gas-phase reaction SeMe(NH2) → SeMe + NH2 / a collision-limit estimate on ωB97M-V//PBE0-D3(BJ) (remark: not checked against measurements) / log10 of an upper bound on the high-pressure rate constant in s⁻¹ (200 °C): -8.4 / log10 of an upper bound on the high-pressure rate constant in s⁻¹ (300 °C): -3.9 / log10 of an upper bound on the high-pressure rate constant in s⁻¹ (400 °C): -0.7
the gas-phase reaction Fe(CO)4 → Fe(CO)3 + CO / a collision-limit estimate on ωB97M(2)//PBE0-D3(BJ) (remark: not checked against measurements; a ground state's spin is unsure) / log10 of an upper bound on the high-pressure rate constant in s⁻¹ (200 °C): -3.2 / log10 of an upper bound on the high-pressure rate constant in s⁻¹ (300 °C): 0.5 / log10 of an upper bound on the high-pressure rate constant in s⁻¹ (400 °C): 3.1
the gas-phase reaction Mo(CO)5(NCMe) → Mo(CO)4(NCMe) + CO, NCMe: acetonitrile / a collision-limit estimate on ωB97M-V//PBE0-D3(BJ) (remark: not checked against measurements) / log10 of an upper bound on the high-pressure rate constant in s⁻¹ (200 °C): 3.0 / log10 of an upper bound on the high-pressure rate constant in s⁻¹ (300 °C): 5.8 / log10 of an upper bound on the high-pressure rate constant in s⁻¹ (400 °C): 7.7
gas-phase reaction CoCp(CO)(py) → CoCp(CO) + pyridine, py: pyridine / a collision-limit estimate on ωB97M-V//PBE0-D3(BJ) (remark: not checked against measurements; a ground state's spin is unsure) / log10 of an upper bound on the high-pressure rate constant in s⁻¹ (200 °C): 10.9 / log10 of an upper bound on the high-pressure rate constant in s⁻¹ (300 °C): 12.1 / log10 of an upper bound on the high-pressure rate constant in s⁻¹ (400 °C): 12.9
gas-phase reaction GaMe(NH2)2 → GaMe(NH2) + NH2 / a collision-limit estimate on r2SCAN-D4//PBE0-D3(BJ) (remark: not checked against measurements; a structure keeps a stray imaginary mode) / log10 of an upper bound on the high-pressure rate constant in s⁻¹ (200 °C): -21.6 / log10 of an upper bound on the high-pressure rate constant in s⁻¹ (300 °C): -14.7 / log10 of an upper bound on the high-pressure rate constant in s⁻¹ (400 °C): -9.9
gas-phase reaction WOBr4 → WBr4 + O / a collision-limit estimate on CCSD(T)//PBE0-D3(BJ) (remark: not checked against measurements) / log10 of an upper bound on the high-pressure rate constant in s⁻¹ (200 °C): -45.8 / log10 of an upper bound on the high-pressure rate constant in s⁻¹ (300 °C): -34.9 / log10 of an upper bound on the high-pressure rate constant in s⁻¹ (400 °C): -27.2
gas-phase reaction InH3(OMe2) → InH3 + Me2O / a collision-limit estimate on r2SCAN-D4//PBE0-D3(BJ) (remark: not checked against measurements) / log10 of an upper bound on the high-pressure rate constant in s⁻¹ (200 °C): 9.9 / log10 of an upper bound on the high-pressure rate constant in s⁻¹ (300 °C): 11.0 / log10 of an upper bound on the high-pressure rate constant in s⁻¹ (400 °C): 11.7
gas-phase reaction YCp3(thf) → YCp3 + THF, thf: tetrahydrofuran / a collision-limit estimate on PBE0-D3(BJ) (remark: not checked against measurements) / log10 of an upper bound on the high-pressure rate constant in s⁻¹ (200 °C): 12.3
gas-phase reaction Te(SiMe3)Cl → TeCl + SiMe3 / a collision-limit estimate on ωB97M(2)//PBE0-D3(BJ) (remark: not checked against measurements; spin-orbit coupling is treated only roughly) / log10 of an upper bound on the high-pressure rate constant in s⁻¹ (200 °C): -13.3 / log10 of an upper bound on the high-pressure rate constant in s⁻¹ (300 °C): -7.8 / log10 of an upper bound on the high-pressure rate constant in s⁻¹ (400 °C): -4.0
gas-phase reaction InBr3(PMe3) → InBr3 + PMe3 / a collision-limit estimate on ωB97M-V//PBE0-D3(BJ) (remark: not checked against measurements) / log10 of an upper bound on the high-pressure rate constant in s⁻¹ (200 °C): 3.2 / log10 of an upper bound on the high-pressure rate constant in s⁻¹ (300 °C): 5.8 / log10 of an upper bound on the high-pressure rate constant in s⁻¹ (400 °C): 7.7
gas-phase reaction Ge(dmae)2 → Ge(dmae) + dmae, dmae: 2-dimethylaminoethoxo / a collision-limit estimate on PBE0-D3(BJ) (remark: not checked against measurements) / log10 of an upper bound on the high-pressure rate constant in s⁻¹ (200 °C): -19.4 / log10 of an upper bound on the high-pressure rate constant in s⁻¹ (300 °C): -12.3 / log10 of an upper bound on the high-pressure rate constant in s⁻¹ (400 °C): -7.3
the gas-phase reaction P(OH)3 → P(OH)2 + OH / a collision-limit estimate on ωB97M(2)//PBE0-D3(BJ) (remark: not checked against measurements) / log10 of an upper bound on the high-pressure rate constant in s⁻¹ (200 °C): -30.4 / log10 of an upper bound on the high-pressure rate constant in s⁻¹ (300 °C): -21.9 / log10 of an upper bound on the high-pressure rate constant in s⁻¹ (400 °C): -15.9